DFT results

formula	symmetry	system	functional	remark	result
2H-tin(IV) sulfide	P$\bar{3}$m1, trigonal	+1.8% [1$\bar{1}$00]/[0001] shear strain	r2SCAN+rVV10	-	strain energy 0.200 meV atom⁻¹; τ 0.154 GPa
S$_3$SeSn$_2$	Cm, monoclinic	-1.5% (100) biaxial strain	PBE+D3	-	strain energy 4.851 meV atom⁻¹; mean in-plane stress (negative in compression) -2.150 GPa
CHf$_2$N	Pm, monoclinic	+1.2% [001]/[100] shear strain	CHGNet 0.3.0 (machine-learned potential)	-	strain energy 0.371 meV atom⁻¹; τ 0.840 GPa
Bi2Sb2Se3Te3	R3m	+2% uniaxial strain along [1-100]	SevenNet-l3i5+D3(BJ) (machine-learned potential)	-	strain energy 1.337 meV atom⁻¹; uniaxial tensile stress (negative in compression) 0.734 GPa
O$_6$Si$_2$Ti	C222, orthorhombic	+1% (001) biaxial strain	DFT (PBE)	-	strain energy 0.959 meV atom⁻¹; mean in-plane stress (negative in compression) 1.067 GPa
M'-type yttrium tantalate	-	+2.4% biaxial (010) strain at constant perpendicular cell length	DFT (PBEsol)	-	strain energy 17.24 meV atom⁻¹; mean in-plane stress (negative in compression) 9.394 GPa
Ba$_2$FeHgS$_4$	P4/mmm, tetragonal	-1% (110) biaxial strain	DFT (PBE)	doubtful: it includes the strain energy of another functional's geometry	strain energy 10.09 meV atom⁻¹
PdPtCo2O4	C2/m	+3% uniaxial strain along [001]	DFT (PBE)	doubtful	strain energy 7.135 meV atom⁻¹
Cd$_5$Hg$_3$S$_7$Se	R3m, rhombohedral	ε_[0001] = +3%, uniaxial	DFT-LDA	-	strain energy 4.440 meV atom⁻¹; uniaxial tensile stress (negative in compression) 1.977 GPa
CoFe$_7$	Cmmm, orthorhombic	+2.4% [010]/[001] shear strain	PET-OMat-S (machine-learned potential)	-	strain energy 1.154 meV atom⁻¹; τ 1.362 GPa
HfZrO$_4$ (HZO)	P$\bar{4}$m2, tetragonal	+1.5% (001) biaxial strain	DFT (PBEsol)	-	strain energy 8.456 meV atom⁻¹; mean in-plane stress (negative in compression) 8.462 GPa
AsGaInSb	Pmm2, orthorhombic	-1.5% (010) biaxial strain	PET-OMat-S (machine-learned potential)	-	strain energy 4.143 meV atom⁻¹; mean in-plane stress (negative in compression) -1.489 GPa
Co$_3$Ta	R$\bar{3}$m, rhombohedral	ε_[0001] = +3%, uniaxial	EAM (force field)	-	strain energy 8.592 meV atom⁻¹; uniaxial tensile stress (negative in compression) 7.552 GPa
GaAs (gallium(III) arsenide)	-	-1% (110) biaxial strain	PBE+D3	-	strain energy 2.187 meV atom⁻¹; mean in-plane stress (negative in compression) -1.455 GPa
GeSi7C8	R3m	+0.8% biaxial strain in the (0001) plane	PET-OMat-S (machine-learned potential)	-	strain energy 2.279 meV atom⁻¹; mean in-plane stress (negative in compression) 4.207 GPa
CdMgO$_4$Pb$_2$	I4mm, tetragonal	+0.8% (001) biaxial strain	rVV10	-	strain energy 1.017 meV atom⁻¹; mean in-plane stress (negative in compression) 1.114 GPa
Sn2Ge3Se2Te3	Cm	+3% biaxial strain in the (001) plane	DFT (PBEsol)	-	strain energy 11.80 meV atom⁻¹; mean in-plane stress (negative in compression) 2.268 GPa
HfSSe	P3m1	+1.5% biaxial strain in the (0001) plane	PBE+D3(BJ)	-	strain energy 4.137 meV atom⁻¹; mean in-plane stress (negative in compression) 2.190 GPa
Ga3NO3	P63/m	+0.5% biaxial strain in the (0001) plane	PET-OMAD-S (machine-learned potential)	-	strain energy 0.521 meV atom⁻¹; mean in-plane stress (negative in compression) 1.297 GPa
CdHgS$_2$	P3m1, trigonal	-3.6% biaxial (10$\bar{1}$0) strain at constant perpendicular cell length	DFT (PBEsol)	-	strain energy 30.28 meV atom⁻¹; mean in-plane stress (negative in compression) -5.542 GPa
Si$_4$Ti$_3$W	Pmm2, orthorhombic	ε_[001] = -1.5%, uniaxial	PET-MAD-S 1.6 (machine-learned potential)	-	strain energy 1.196 meV atom⁻¹; uniaxial tensile stress (negative in compression) -1.265 GPa
alpha-V2O5	Pmmn	-3.6% biaxial strain in the (001) plane	MACE-MPA-0+D3(BJ) (machine-learned potential)	-	strain energy 22.83 meV atom⁻¹; mean in-plane stress (negative in compression) -7.459 GPa
HfZr3O8	P-4m2	+1.6% biaxial strain in the (001) plane, other dimensions held	r2SCAN meta-GGA	-	strain energy 10.14 meV atom⁻¹; mean in-plane stress (negative in compression) 9.213 GPa
WO$_3$ (tungstic oxide)	Cmcm, orthorhombic	+0.8% (010) biaxial strain	PET-OMAD-S (machine-learned potential)	-	strain energy 1.791 meV atom⁻¹; mean in-plane stress (negative in compression) 2.550 GPa